First-principles data

LiMgTlF4 (I4mm)
functional: r²SCAN
crystallographic density Dx: 4.829 g/cc
average nearest-neighbor distance ⟨dNN⟩: 2.043 Å
cell parameter a: 3.902 Å
lattice parameter c: 14.07 Å
average of the 9 shortest interatomic distances from the Li site: 2.545 Å

Li2BaSiS4 (I-42m)
functional: r²SCAN
crystallographic density Dx: 2.901 g/cc
average nearest-neighbor distance ⟨dNN⟩: 2.364 Å
cell parameter a: 6.601 Å
lattice parameter c: 8.082 Å
average of the 8 shortest interatomic distances from the Ba site: 3.240 Å